CuZrO3 [P21/c]; r²SCAN+U+rVV10; shear modulus: 73 GPa; Young's modulus: 193 GPa